Calculated properties

Compound & Space group & Case & Method & Theoretical band gap [eV] & measured \\
\hline
Al2PAs & R3m & - & SCAN & 1.68 & - \\
MgCd2Te3(11-20) surface & P3m1 & 4.7 Å thick film & HSE06@PBE & 2.88 & - \\
AlN(10-10) surface & - & 8.1 Å thick film & PBEsol+D3(BJ) & 2.64 & bulk AlN (2H, P63mc): band gap = 6.05 eV (direct) \\
Rb2ClBr & P4/mmm & - & HSE06@PBE & 5.58 & - \\